Calculated properties

Compound & Symmetry & System & Theory & Remark & Result \\
\hline
CuCr4AlTe8 & F-43m & +2.4% uniaxial strain along [110], other dimensions held & DFT (PBE) & - & mean NN distance 2.686 Å; shortest Cu–neighbor distance in the first coordination shell 2.655 Å; maximum first-shell bond length around copper 2.655 Å \\
SnCdO2 & I4mm & with the lattice vectors of ZnSnO2 & DFT (PBE) & - & mean NN distance 2.124 Å; mean Cd-site bond distance (CN = 4) 2.219 Å \\
CuI & P4/nmm & +2% uniaxial strain along [110], other dimensions held & PBE+D3(BJ) & - & mean NN distance 2.664 Å; shortest I–neighbor distance in the first coordination shell 2.664 Å; maximum first-shell bond length around iodine 2.664 Å \\
ZnCdO2 & P-4m2 & with the lattice vectors of MgZnO2 & DFT (PBE) & - & mean NN distance 1.952 Å; mean Cd-site bond distance (CN = 4) 2.101 Å \\
ZrTiSe4 & I-4m2 & +3% uniaxial strain along [100], other dimensions held & DFT (PBEsol) & - & mean NN distance 2.556 Å; shortest Ti–neighbor distance in the first coordination shell 2.507 Å; maximum first-shell bond length around titanium 2.668 Å \\
NiRuGeSi & P21 & under uniaxial strain of +1% in the [010] direction, other dimensions fixed & DFT (PBEsol) & - & mean NN distance 2.402 Å; shortest Si–neighbor distance in the first coordination shell 2.404 Å; maximum first-shell bond length around silicon 2.975 Å \\
Sn2CsCl5 & I4/mcm & +2% biaxial strain parallel to (001), zero out-of-plane strain & DFT (PBE) & - & mean NN distance 2.783 Å; shortest Cs–neighbor distance in the first coordination shell 3.728 Å; maximum first-shell bond length around cesium 3.891 Å \\
Hg5PbSeTe5 & P3m1 & with the lattice vectors of PbCd5SeTe5 & DFT (PBE) & - & mean NN distance 2.852 Å; mean Hg-site bond distance (CN = 4) 2.840 Å \\
GaSbBN3 & P3m1 & on the lattice of GaAlBN3 & rev-vdW-DF2 & - & mean NN distance 1.858 Å; mean Sb-site bond distance (CN = 3) 2.085 Å \\
Ga3Al4P4As3 & Cm & on the lattice of In3Al4P4As3 & DFT (PBE) & - & mean NN distance 2.487 Å; mean Ga-site bond distance (CN = 4) 2.509 Å \\
CaBa2TeO6 & I4/m & - & DFT (PBEsol) & doubtful & mean NN distance 2.151 Å; c lattice constant 8.399 Å; mean Te-site bond distance (CN = 6) 1.939 Å \\
2H-AlAuO2 & P63/mmc & +1% biaxial strain parallel to (0001), zero out-of-plane strain & DFT (PBEsol) & - & mean NN distance 1.986 Å; shortest Al–neighbor distance in the first coordination shell 1.940 Å; maximum first-shell bond length around aluminum 1.940 Å \\